## orthorhombic MoW3Au8 (Imm2, #44)
r2SCAN meta-GGA results
volume: 16.7 Å³ per atom